compound & space group & functional & reflectance (450 nm) [%] & reflectance (550 nm) [%] & reflectance (633 nm) [%] & reflectance (650 nm) [%] \\
\hline
Sc$_4$MgRuGa$_2$ & R-3m, #166 & r2SCAN & 49 & 54 & 54 & 53 \\